{"formula": "orthorhombic Si2P2O", "sg": "Cmc21, #36", "case": "biaxial ε∥ = +1%, (001) plane", "xc": "TPSS", "theoretical min. direct gap [eV]": 1.958}